Computed values

PET-OMat-S (machine-learned potential) run on InGa2Al2As5 in Cm, S_As center (next to 3 Ga and 1 In), 1-in-15 replacement finished: substitution energy = -0.06 eV
DFT-PBE run on Zr3Co2Ni2Si5 in Pmm2, Fe substituting for Co (next to 6 Si and 2 Zr), 1 in 4 finished: substitution energy = 0.39 eV
PET-OMat-S (machine-learned potential) run on Co2HfSi2 in I4/mmm, As_Si center, 1-in-10 replacement finished: substitution energy = 0.73 eV
DFT-r2SCAN run on Ti4Mo4C5 in Cm, Hf_Ti center (site 2 of 3), 1-in-8 replacement finished: substitution energy = 0.13 eV
DFT-PBEsol run on tungsten(IV) sulfide, Br_S center in a sheet, 1-in-24 replacement (remark: doubtful) finished: substitution energy = 2.02 eV
DFT (LDA) run on TaWSe4 in P-6m2, In_W center, 1-in-4 replacement (remark: doubtful: it includes the strain energy of another functional's geometry) finished: substitution energy = 3.48 eV
rev-vdW-DF2 run on Cd4Se3Te in P4/mmm, Bi_Te center, 1-in-4 replacement (remark: doubtful: it includes the strain energy of another functional's geometry) finished: substitution energy = 1.23 eV
PBE+D3(BJ) run on TaMoS2Se2 in P3m1, Cl_S center (next to 3 Mo), (0001)-oriented, in-plane biaxial strain of -1.5%, 1 of 8 sites doped finished: substitution energy = 0.60 eV